Simulation summary

With PBE, we obtain for Cd at the Al position in α-NaAlO2 (+1.2% biaxial strain in the (0001) plane (indexed on the ordered cell), 1 in 7) a net spin moment of the cell of 1 μB and a largest spin moment on one atom of 0.123 μB.
With PBEsol, we obtain for Mn substituting for Zn in Zn2SSe (space group P-4m2) (6.25% Mn) a net spin moment of the cell of 5 μB and a largest spin moment on one atom of 4.050 μB.
With r2SCAN, we obtain for Sb at the Sn position in hexagonal NaSnN (space group No. 186) (x_Sb = 25%) (remark: doubtful) a net spin moment of the cell of 0.111 μB and a largest spin moment on one atom of 0.045 μB.
Calculations on neutral antisite W on the Hf sublattice in orthorhombic HfWO5 (space group No. 26) (supercell of 28 atoms) with LDA (remark: doubtful: the moment doesn't fit the electron count, so bands are partly filled on this k-mesh) yield a net spin moment of the cell of 1.311 μB and a largest spin moment on one atom of 0.585 μB.
With LDA, we obtain for C at the N position (site 3 of 8) in monoclinic Ga3V3N8 (space group No. 6) (sublattice concentration 1/16) a net spin moment of the cell of 0.995 μB and a largest spin moment on one atom of 0.584 μB.
Calculations on a neutral Ge-site vacancy (site 2 of 5) in monoclinic SiGe5N8 (space group No. 6) (supercell of 28 atoms) with LDA yield a net spin moment of the cell of 4 μB and a largest spin moment on one atom of 0.371 μB.
Calculations on Cl substituting for Se in In2SeS (space group P-6m2) (1 in 8) with LDA (remark: doubtful: the moment doesn't fit the electron count, so bands are partly filled on this k-mesh) yield a net spin moment of the cell of 0.556 μB and a largest spin moment on one atom of 0.089 μB.
With PBEsol+D3, we obtain for a neutral As-site vacancy in CuPt-ordered Ga2PAs (space group No. 160) (supercell of 28 atoms) (remark: doubtful) a net spin moment of the cell of 0.000 μB and a largest spin moment on one atom of 0.000 μB.
Calculations on a neutral Te-site vacancy in monoclinic Cs2MnTe2 (space group No. 15) (supercell of 30 atoms) with PBE yield a net spin moment of the cell of 0.000 μB and a largest spin moment on one atom of 4.197 μB.
Calculations on a neutral In-site vacancy in rhombohedral InAlO3 (space group No. 155) (supercell of 40 atoms) with revPBE yield a net spin moment of the cell of 3 μB and a largest spin moment on one atom of 0.491 μB.
Calculations on a neutral Al-site vacancy (next to 1 As and 3 Sb) in rhombohedral Al2AsSb (space group No. 160) (supercell of 28 atoms) with r2SCAN (remark: doubtful) yield a net spin moment of the cell of 1.073 μB.
Calculations on Sn substituting for As in K2AgAs (space group Cmcm) (25% Sn) with PBE yield a net spin moment of the cell of 1 μB and a largest spin moment on one atom of 0.151 μB.
With LDA+U, we obtain for Fe substituting for Ru in a sheet of RuOCl2 (under -1% of biaxial strain in its plane, 11.1% Fe) a net spin moment of the cell of 4.425 μB and a largest spin moment on one atom of 3.894 μB.
Calculations on a neutral F vacancy (site 1 of 3) in RbKMg2F6 (space group P4/mmm) (30-atom cell) with LDA yield a net spin moment of the cell of 0.996 μB and a largest spin moment on one atom of 0.503 μB.
With PBE, we obtain for Se at the I position in hexagonal LiI (space group No. 186) (sublattice concentration 1/18) a net spin moment of the cell of 1 μB and a largest spin moment on one atom of 0.439 μB.
Calculations on Sb at the Se position in β-InSe (space group No. 194) (sublattice concentration 1/16) with PBE0 (remark: doubtful) yield a net spin moment of the cell of 0.500 μB and a largest spin moment on one atom of 0.147 μB.